First-principles data

r2SCAN run on a-InGaZnO4 model prepared by cooling at 3 K/ps, O atom (bonded to 1 In and 2 Ga; 3.86 Å from the defect) at interstitial H (charge -1; as a hydroxyl; nearest metals In at 2.5 Å, Zn at 2.6 Å, In at 2.6 Å, Ga at 2.8 Å and Zn at 2.8 Å) (remark: not checked against measurements; a learned potential made the glass; it may ionize in a larger cell; metals trap two of the electrons, and in HSE06 such forms are almost never as stable as charge +1; without the cell's charged background, about 0.2 eV higher per unit of positive charge; with the core hole its sign may differ) finished: O 1s XPS binding energy shift (initial-state approximation) referenced to the mean of all O sites in the defect-free film = 0.05 eV, initial-state oxygen 1s core-electron binding energy minus that of the same atom without the defect = -0.17 eV